Calculated properties

compound & case & method & remark & relaxation volume (charge state +2, electron reservoir at the VBM) [Å3] & relaxation volume in charge state +2 with the Fermi level at the conduction band minimum [Å3] \\
\hline
β-Si$_{3}$N$_{4}$ & Mg$_\text{i}$, at the energy minimum of the migration path & DFT-HSE06 & not checked against measurements & 2.2 & 6.7 \\